crystal; space group; case; theory; remark; formation energy per atom [eV/atom]
Li4IrO5; I4/m; -; r2SCAN+D3(BJ)-ATM; doubtful: it includes the strain energy of another functional's geometry; -1.65
LiGaS2; I-42d; -; AM05; doubtful: it includes the strain energy of another functional's geometry; -0.98
HfSe5; Cmcm; isolated sheet, 1 layer; SCAN; doubtful: it includes the strain energy of another functional's geometry; -0.72
Sc3TiNiPd3; C2/c; -; PET-OMat-S (machine-learned potential); -; -0.68